DFT results

Compound	Case	Functional	Remark	Result
pristine (10-10) facet of β-phase Si$_{3}$N$_{4}$	surface N atom (bonded to 4 Si; 1.9 Å below the surface's top heavy atom; one of 3 alike)	r2SCAN ΔSCF on r2SCAN+rVV10 geometries	its lab check passed, but had no case like this	N 1s CEBE (vs. vacuum, calibrated to one measured line) 404.13 eV
α-cristobalite SiO$_{2}$(101) surface with 4.9 single silanol groups per nm²	N atom (in C6H18N3O3Sn; bonded to 2 C and Sn; accepting an H bond from O; one of 3 alike) of the adsorbed product of the step O-Sn(NMe2)3* + O3 → O-Sn(NMe2)2(NMeCH2-OOOH)* (earlier: Sn(NMe2)4 binds at O-H and loses NMe2 as HNMe2), adsorbed at a surface density of 0.61 × 10¹⁴ per cm²	r2SCAN ΔSCF on r2SCAN+rVV10 geometries	its lab check passed, but had no case like this; the product may have lower forms	N 1s binding energy (referenced to the vacuum level of the adsorbate-free surface, calibrated to one measured line) 404.54 eV